At the HSE level, substitutional copper on the zinc site in Pd1 Pt5 Zn2 [No. 55] (1 in 8) shows a density of states N(E) averaged over approximately EF ± 0.4 eV of 0.653 states/eV per atom.
According to HISS+SOC, ordered Al₀.₃₇₅Ga₀.₆₂₅P₀.₅As₀.₅ [No. 2] has a density of states N(E) averaged over approximately EF ± 0.4 eV of 0.246 states/eV per atom.
According to r2SCAN+SOC, Ba2Au4GaGe3 [P-4m2] has a density of states N(E) averaged over approximately EF ± 0.4 eV of 0.447 states/eV per atom.
According to r2SCAN+rVV10, the neutral selenium vacancy (site 3 of 4) in Mo1 Nb2 Se8 Ta1 [No. 25] (24-atom cell) has a density of states N(E) averaged over approximately EF ± 0.4 eV of 0.427 states/eV per atom.
According to LAK, substitutional lithium on the platinum site in B1 Pt2 [No. 194] (1 in 16) has a density of states N(E) averaged over approximately EF ± 0.4 eV of 0.404 states/eV per atom.
According to r2SCAN+SOC, Co1 Hf2 Ni1 [No. 123] has a density of states N(E) averaged over approximately EF ± 0.4 eV of 0.928 states/eV per atom.
According to r²SCAN, substitutional aluminum on the niobium site (7-fold site) in Nb5 Se4 [No. 87] (1 in 15) has a density of states N(E) averaged over approximately EF ± 0.4 eV of 0.488 states/eV per atom.
According to GGA-PBEsol, a neutral oxygen interstitial defect in B4 U1 W1 [No. 65] (24-atom cell) has a density of states N(E) averaged over approximately EF ± 0.4 eV of 0.802 states/eV per atom.
According to HSE, substitutional titanium on the yttrium site (15-fold site) in Mn5Si3-type Y₅Si₃ (1 in 20) has a density of states N(E) averaged over approximately EF ± 0.4 eV of 0.449 states/eV per atom.
According to HSE, Y substituting for Zr (14-fold site) in Zr3Pt5 [P4/mmm] (1 in 12) has a density of states N(E) averaged over approximately EF ± 0.4 eV of 0.367 states/eV per atom.
At the r²SCAN level, ordered Sc₂PSe₀.₅S₀.₅ [No. 15] shows a density of states N(E) averaged over approximately EF ± 0.4 eV of 0.367 states/eV per atom and a formation energy referenced to the Pmmn phases of Sc₂PSe and Sc₂PS of 2.991 meV atom⁻¹.
At the r²SCAN level, Ti substituting for Hf (site 2 of 2) in Hf5NbN6 [R32] (1 in 20) shows a density of states N(E) averaged over approximately EF ± 0.4 eV of 0.281 states/eV per atom.